MgCd3ZnS3Se2 (Cm), Cm ordering, 42% unlike pairs
functional: HISS
remark: doubtful: it includes the strain energy of another functional's geometry
energy relative to the Cm order with 37% unlike pairs: -11.20 meV/atom